At the PBEsol+DMFT level, a (110) slab of TiMnAl2 (No. 123) (film thickness 7.8 Å) shows a calculated band-gap energy of 0.0 eV.